With GGA-PBEsol, we obtain for Zr2Ta2CoIrSi4 (space group C222) a volume per atom of 15.9 A^3/atom.
Calculations on Si3Ge2Sn (space group I-4m2) (at 3 GPa) with r2SCAN+rVV10 yield a volume per atom of 22.2 A^3/atom.
With PET-OMat-S (machine-learned potential), we obtain for intermetallic ZrAgZn2 (space group Fm-3m) a volume per atom of 17.0 A^3/atom.
With PET-OMat-S (machine-learned potential), we obtain for intermetallic Ti2Ni5Pd (space group I4/mmm) a volume per atom of 12.3 A^3/atom.
Calculations on ordered Sr2Zn0.5Cd0.5PAs (space group Pm) with HSE yield a volume per atom of 29.1 A^3/atom.
Calculations on Sr2CaPbTe4 (strontium calcium lead telluride) (space group P2/m) with r²SCAN yield a volume per atom of 35.8 A^3/atom.
Calculations on Li2ScBS4 (space group I-4) with HSE yield a volume per atom of 18.9 A^3/atom.
With rVV10, we obtain for ordered HfS0.75Se0.75Te0.5 (space group P3m1) a volume per atom of 26.2 A^3/atom.
Calculations on MoZn3 (space group Pmm2) with PET-OMAD-S (machine-learned potential) yield a volume per atom of 14.3 A^3/atom.
With HSE, we obtain for Cs2SnCl2I2 (space group I4/mmm) a volume per atom of 43.9 A^3/atom.
With HSE, we obtain for ordered In0.5Al0.5As0.25Sb0.75 (space group Pmm2) a volume per atom of 30.3 A^3/atom.
With r2SCAN+D3(BJ)-ATM, we obtain for BaLu2O4 (barium lutetium oxide) (space group Fd-3m) a volume per atom of 16.6 A^3/atom.
With AM05, we obtain for PbSiCSn (space group R3m) a volume per atom of 21.6 A^3/atom.
Calculations on intermetallic LiNbIrTl (space group F-43m) with r²SCAN yield a volume per atom of 16.2 A^3/atom.
Calculations on VMoN2 (space group P312) with HSE yield a volume per atom of 9.1 A^3/atom.
Calculations on ScAlN2 (space group R-3m) with GGA-PBEsol yield a volume per atom of 9.7 A^3/atom.